{"compound": "NbF₄", "space_group": "I4/mmm, No. 139", "system": "uniaxial [100] strain of +2%", "method": "vdW-DF2", "electronic density of states near the Fermi level (within about 0.2 eV) [states/eV per atom]": 0.507, "strain energy [meV atom⁻¹]": 3.412, "σ_uniaxial (tensile > 0) [GPa]": 4.570}